Simulation summary

Q: What does DFT-LDA give for trigonal ZnSiN2 (space group #156) ([0001] axis strained by +2%, remaining dimensions unchanged)?
A: The electron band mass is 0.26 m₀.

Q: What does DFT (PBEsol) give for tetragonal HfZr2SiO8 (space group #111) (7.5 GPa)?
A: The electron band mass is 1.86 m₀.

Task: estimate the PBE+D3(BJ) result for Cd2I3Cl (space group R-3m) (+1.6% biaxial strain in the (0001) plane, other dimensions held).
Answer: electron band mass 0.48 m₀

Task: estimate the DFT-LDA result for monoclinic SnGe3Se4 (space group #6) (-2% [100] uniaxial strain) (remark: doubtful: the gap is so narrow that the bands may be inverted).
Answer: electron band mass 0.17 m₀

Task: estimate the DFT (PBE) result for tetragonal In2GaAl3P6 (space group #115) ((110) biaxial strain, ε = -3%) (remark: doubtful).
Answer: electron band mass 0.35 m₀

Q: What does DFT (PBE) give for HfSiO4 (space group Pmc21)?
A: The electron band mass is 0.58 m₀.

Task: estimate the r2SCAN meta-GGA result for rhombohedral MgCdGeSiO6 (space group #146) (+3% biaxial strain parallel to (0001), zero out-of-plane strain).
Answer: electron band mass 0.30 m₀

Task: estimate the r2SCAN meta-GGA result for cubic perovskite CaSnO3.
Answer: electron band mass 0.25 m₀

Task: estimate the PBE+D3 result for tetragonal GeSiC2 (space group #115) (-2.25% biaxial strain parallel to (001), zero out-of-plane strain).
Answer: electron band mass 0.29 m₀

Task: estimate the rev-vdW-DF2 result for trigonal Ge2SbAsS5 (space group #156).
Answer: electron band mass 0.59 m₀

Q: What does DFT (PBE) give for monoclinic Na2O6BrCl (space group #8)?
A: The electron band mass is 0.92 m₀.

Q: What does PBE+D3 give for MgZnSi2N4 (space group P21)?
A: The electron band mass is 0.36 m₀.

Q: What does GLLB-SC give for trigonal GeSi3C4 (space group #156) ([0001] axis strained by +1.5%, remaining dimensions unchanged)?
A: The electron band mass is 0.37 m₀.

Task: estimate the DFT (PBEsol) result for BaMgTe2O7 (space group Ama2) (-1.5% uniaxial strain along [100]).
Answer: electron band mass 1.09 m₀

Task: estimate the r2SCAN+D3(BJ) result for triclinic Be4I5Br3 (space group #1) (-1.5% biaxial strain parallel to (001), zero out-of-plane strain).
Answer: electron band mass 0.84 m₀

Task: estimate the DFT (PBE) result for β-Li3PO4 ([001] axis strained by +2.4%, remaining dimensions unchanged).
Answer: electron band mass 0.61 m₀

Task: estimate the PBE+D3(BJ) result for trigonal MgCdZn2S4 (space group #156) (-0.75% [11-20] uniaxial strain).
Answer: electron band mass 0.18 m₀

Q: What does DFT (PBEsol) give for a sheet of Sc2Sb2S3Te2Se?
A: The electron band mass is 0.58 m₀.

Q: What does DFT (PBE) give for rhombohedral Li2NbBiO6 (space group #146)?
A: The electron band mass is 0.63 m₀.

Q: What does DFT (PBEsol) give for Al3As2Sb (space group Imm2)?
A: The electron band mass is 0.32 m₀.

Task: estimate the DFT (PBEsol) result for Al3GaSb2As2 (space group Cmm2) (+3.6% biaxial strain in the (001) plane) (remark: doubtful: the gap is so narrow that the bands may be inverted).
Answer: electron band mass 0.12 m₀

Task: estimate the r2SCAN+rVV10 result for trigonal Ge2As2Te5 (space group #164) (remark: doubtful: the k-points may have missed a band edge, or a crossing of bands).
Answer: electron band mass 0.07 m₀

Task: estimate the DFT (PBE) result for monoclinic PtPdF8 (space group #5) (+0.5% [100] uniaxial strain) (remark: doubtful: the k-points may have missed a band edge, or a crossing of bands).
Answer: electron band mass 3.92 m₀

Task: estimate the r2SCAN meta-GGA result for orthorhombic H2Cd2SiO5 (space group #44).
Answer: electron band mass 0.42 m₀